Simulation summary

bis(cyclopentadienyl)ruthenium adsorbed on a bare Pt(111) slab, coverage 0.94 × 10¹⁴ cm⁻², molecular state by vdW-DF2 (remark: partly dissociated, with a bond stretched by over 18%) -> shortest Ru-Pt bond length between adsorbate and surface 2.58 Å
an O vacancy with added H near the interface of HfO2 on Si(001), 2.7 Å into the amorphous HfO2 from interface 1, the upper (001) face of Si against HfO2 by DFT-r2SCAN (remark: one site in one model; a nearby site is lower; a lower state of another sort isn't counted; a lower structure may be missing; not checked against measurements) -> E_bind(H) referenced to H interstitial 6.9 Å deep in a-HfO2, EF = (EV + EC)/2 of Si, positive for binding 0.37 eV, binding energy of H relative to an interstitial H 6.9 Å into the amorphous HfO2, EF at the conduction-band minimum of Si (positive = bound) 1.13 eV
hydroxylated anatase TiO2(001), with 4.7 terminal OH per nm², surface Ti atom (bonded to 6 O; 1.5 Å below the adsorbate-free surface's top heavy atom) beside intact adsorbed Hf(OMe)4, coverage 0.78 per nm² by r²SCAN ΔSCF on r²SCAN+rVV10 geometries (remark: its lab check passed, but had no case like this; the real surface's full reconstruction is left out; its calibration, in a metal, may not carry over; less sure for a transition metal in a compound) -> Ti 2p3/2 core ionization energy (relative to the vacuum level of the surface with no adsorbate, calibrated using one experimental peak) 463.46 eV
β-Si3N4(0001) surface with 6.0 NH2/nm² and 6.0 NH/nm², reaction N-SiCl3* + NH2 → N-SiCl2(NH2)* + Cl (ligand's substitution by a radical; following N-H* + SiCl4 → N-SiCl3* + HCl; the grafted Si is bonded to one NH of the surface), in-plane supercell area 1.50 nm² by rev-vdW-DF2//r²SCAN+rVV10 (remark: not checked against measurements) -> activation barrier relative to the start of the reaction pathway 0.33 eV, apparent activation energy (TS relative to the separated reactants) -0.02 eV, reverse barrier height with respect to the products in their adsorbed state 1.56 eV, overall barrier height, largest energy difference between any state and a later, higher one, counting desorption 1.61 eV
AlClI on Al-terminated ZrAl3(110) with the ZrAl₃-type (D0₂₃) structure by rev-vdW-DF2 (remark: this method missed its lab check) -> ΔEf [Al(s), HCl(g), HI(g), H2(g) reference] -3.49 eV
non-polar Pbcn phase of Hf0.5Zr0.5O2, lattice-matched to the polar phase's (011) plane under +3% biaxial strain, own minimum-energy orientation, cation disorder from a single Hf16Zr16O64 SQS by DFT (LDA) (remark: not checked against measurements) -> calculated Eg 4.4 eV
HZO (No. 7), defect pair of a N-on-O substitution and an Al-on-Zr substitution (N_O–Al_Zr), polar orthorhombic phase, Hf and Zr in alternate (001) planes, charge -1, spin 1/2, on the O site with 1 Hf and 2 Zr at a mean 2.11 Å, about C1 symmetry, nucleus: Hf with 6 O at 2.02 to 2.32 Å and 1 N at 2.22 Å, 2.22 Å from the atom with the most spin by PBEsol on HSE06 geometries (remark: the isotropic part lacks core polarization) -> Hf-177 isotropic HFCC -16.9 MHz, ¹⁷⁷Hf anisotropic hyperfine parameter b (A∥ = a + 2b) 0.62 MHz
monoclinic HfO2 (P21/c), Si on Hf's site next to W on Hf's site, charge -1, spin 1/2, about C1 symmetry, nucleus: O with 1 Si at 1.70 Å and 2 Hf at 2.13 Å, 5.72 Å from the atom with the most spin by PBEsol on HSE06 geometries (remark: may be spin-contaminated) -> Fermi contact hyperfine coupling a_iso of ¹⁷O 28.5 MHz, anisotropic ¹⁷O hyperfine coupling constant b (A∥ = a + 2b) 6.91 MHz, CQ(¹⁷O) 2.32 MHz, spin density integrated over the atom's Voronoi cell -0.044 electrons
wurtzite beryllium oxide (No. 186), N at an interstitial site (N_i), minimum-energy geometry along the jump path by DFT-r2SCAN (remark: not checked against measurements) -> relaxation volume in charge state -1 with the Fermi level at the valence band maximum 14.9 Å^3, relaxation volume for q = -1, EF at the CBM 7.0 Å^3
monolayer H-WTe2 on a monolayer of polar Ga2S3 isostructural with α-In2Se3, 1×1 on 1×1 cells, the polar layer strained to fit, as the polar layer's dipole switches from away from H-WTe2 to toward it by rev-vdW-DF2 (remark: not checked against measurements; rough, as the gap is nearly or fully closed; sensitive to the choice of valence shells) -> (E_final − E_initial)/A 1.97 meV/Å²
tetragonal SrTiO3 (I4/mcm), Au on Ti's site, charge -2, spin 1/2, about C1 symmetry, nucleus: Sr with 11 O at 2.55 to 2.91 Å, 3.4 Å from the atom with the most spin by DFT-HSE06 (remark: this charge is never the stable one; some of the distortion may be the host's own; the isotropic part lacks core polarization) -> isotropic ⁸⁷Sr hyperfine coupling constant 0.65 MHz, ⁸⁷Sr anisotropic hyperfine coupling b (A∥ = a + 2b) -0.02 MHz
V_N–Cl complex near the Si3N4/polar Al0.25Ga0.75N interface, 1.2 Å on the a-Si3N4 side of interface 1, Al0.25Ga0.75N(0001) metal face by DFT-r2SCAN (remark: one site in one model; includes a wider rearrangement of the stack; the same calculation in HSE06 missed its lab check) -> ε(+2/0) − E_VBM, Al0.25Ga0.75N 2.53 eV
low-density amorphous structure of InGaZnO4 at 5.24 grams per cubic centimetre, O atom (bonded to 2 In, 1 Ga and 1 Zn; 3.38 Å from the defect) at an O vacancy (charge +2; the missing O was bonded to 1 In, 1 Ga and 1 Zn; nearest metals Ga at 2.4 Å, In at 2.5 Å, Zn at 2.6 Å, Ga at 2.8 Å and Zn at 3.3 Å) by DFT-r2SCAN (remark: such values missed their lab check; a learned potential made the glass) -> ¹⁷O C_Q -2.11 MHz, electric-field-gradient (EFG) asymmetry η 0.62
H-transfer step from adsorbed MoO(OH)I2 to the Mo(111) surface, MoO(OH)I2* → MoO2I2* + H* by harmonic transition-state theory on rev-vdW-DF2 (remark: this method missed its lab check on barriers; a bond is so stretched that an adsorbate may be little more than its pieces) -> base-10 logarithm of the per-site reverse rate constant in s⁻¹ at 300 °C and unit coverages -2.9
amorphous mixed oxide of indium, gallium and zinc in the atomic proportions 1:3:2, O atom (bonded to 2 Ga and 1 Zn at 1.81 to 1.97 Å), pristine, quenched model 6 by r²SCAN with semicore states (remark: such values missed their lab check; a learned potential made the glass) -> ¹⁷O C_Q 6.05 MHz
gaseous Mo(PhEt), name: (ethylbenzene)molybdenum by binary-encounter-Bethe (BEB) theory on G0W0 levels//ωB97X-D3(BJ) (remark: not checked against measurements) -> total electron-impact ionization cross section at the peak 30.9 Å², electron energy at the ionization cross section maximum 64 eV
magnesium oxide (No. 225), defect pair of a Ti-on-Mg substitution and an Al-on-Mg substitution (Ti_Mg–Al_Mg), charge 0, spin 3/2, about C2v symmetry, nucleus: Al with 6 O at 1.91 to 1.99 Å, part of the defect, 3.0 Å from the atom with the most spin by DD-PBE0 on HSE06 geometries (remark: the isotropic part lacks core polarization) -> a_iso(²⁷Al) 16.1 MHz, ²⁷Al dipolar hyperfine coupling b (A∥ = a_iso + 2b) 0.58 MHz
reaction SiH3CH3* → CH3* + SiH3* on Si-terminated MnP-type RhSi(011) (axes b < a < c) precovered with 8.8 Cl per nm², slab cell with a surface area of 1.58 nm² by rev-vdW-DF2 (remark: this method missed its lab check on clean surfaces' barriers; a pose with a barely broken bond is lower; an adsorbed state may be short-lived; the saddle has no imaginary mode on a rigid slab) -> forward barrier Ea,fwd, referenced to the adsorbed reactant 0.79 eV
a-GeO2, one NH3 molecule by r²SCAN+rVV10 (remark: not checked against measurements; a learned potential made the glass; in some cells a lower path may be missing, or one of the path's saddles is unconfirmed, so the barrier may be too low) -> median permeation barrier over 5 cells (highest point on the lowest-barrier path through the glass, relative to the free gas) 0.09 eV, median ZPE-corrected permeation barrier over 5 cells, from the free gas to the highest point of the easiest path through the amorphous network 0.21 eV, energy barrier for diffusion along the easiest path through the glass (highest point minus lowest-energy site, median of 5 supercells) 1.37 eV, ZPE-corrected Ea for diffusion (energy maximum on the lowest-barrier route through the amorphous solid, relative to the deepest site, median of 5 cells) 1.36 eV
fluorinated β-Ga2O3(010) with 11.6×10¹⁴ F/cm², ligand transfer F* + SiCl2(CH3)2 → Cl* + SiFCl(CH3)2, which hands Cl to a top Ga atom (originally bonded to 3 F and 2 O), 1.37 nm² slab cell by RPBE//r²SCAN+rVV10 (remark: not checked against measurements; the surface is metastable, as it has a lower form) -> adsorption energy E_ads prior to reaction, with negative values for exothermic adsorption 0.28 eV, reaction energy to the adsorbed products, referenced to the separated reactants, excluding desorption 0.04 eV
[Y(C2H6O7P2)(H2O)6]+ (solvent: water), square antiprismatic, singlet, ligand bound by 2 phosphoryl O, protonated at alcohol O and phosphoryl O ×2; ligand, in any protonation state: 1-hydroxyethane-1,1-diphosphonate by B3LYP-D4/C-PCM with 12 explicit outer waters -> average Y–O(phosphoryl) bond length 2.320 Å, d_avg(Y–OH₂) 2.442 Å, number of solute–H···OH₂ hydrogen bonds to the outer waters 11, no. of H-bonds accepted from outer H₂O 9
rutile SnO2 (P42/mnm), In on Sn's site next to In on Sn's site, charge -1, spin 1/2, about Cs symmetry, nucleus: Sn with 6 O at 2.04 to 2.07 Å, 4.89 Å from the atom with the most spin, mean of 2 alike by PBEsol on HSE06 geometries (remark: the isotropic part lacks core polarization) -> isotropic ¹¹⁹Sn hyperfine coupling constant A_iso 21.8 MHz, A_dip(¹¹⁹Sn) (A∥ = A_iso + 2A_dip) -0.25 MHz
bare (010) surface of NiSi (space group Pnma, b < a and b < c), C atom (in C8H24N4Ta; bonded to 3 H and N; one of 8 alike) of reacted Ta(NMe2)5 (split into C8H24N4Ta (on Ni and Si) and C2H6N (on Ni and Si)), adsorbed at a surface density of 0.44 × 10¹⁴ per cm² by r²SCAN on r²SCAN+rVV10 geometries (remark: the thin slab distorts; the surface is metastable, as it has a lower form; other products may be lower) -> net Bader charge of the carbon atom in the ground state 0.32 e, difference between the highest and lowest initial-state C 1s shifts of like atoms 0.31 eV
pristine Fe(100), recoil ejection of Fe from the surface, 5.865 eV of kinetic energy imparted along the outward normal to the outermost Fe, bound to the surface by 9 Fe–Fe bonds, 0.65 nm² supercell at 0 K, one MD run by r²SCAN molecular dynamics -> surface-normal KE of Fe (t = 13.22 fs) 5.20 eV, surface-normal KE of Fe (t = 24.24 fs) 4.23 eV, surface-normal KE of Fe (t = 39.38 fs) 3.00 eV, surface-normal KE of Fe (t = 54.33 fs) 2.13 eV, surface-normal KE of Fe (t = 76.26 fs) 1.34 eV, surface-normal KE of Fe (t = 103.95 fs) 0.84 eV